Q: What does r2SCAN shifted to the HSE06 gap give for LaZnInS3 in Pnma?
A: The refractive index along the a axis at 589 nm is 2.98, the b-axis refractive index at 589 nm is 2.95 and the refractive index along the c axis at 589 nm is 3.21.

Q: What does r²SCAN give for Sc4BiSbSe2 in P2/m?
A: The atomic volume is 23.2 Å^3/atom.

Q: What does r²SCAN give for Sc2MgAg2 in P4/mbm?
A: The absorption cross section per unit volume of a small sphere in water from 400 to 700 nm is 28 μm²/μm³ and the absorption cross section per unit volume of a small sphere in water from 700 to 1350 nm is 5.9 μm²/μm³.

Task: estimate the r²SCAN result for NiAuGa in C2/m.
Answer: N(E_F) 0.33 per eV per atom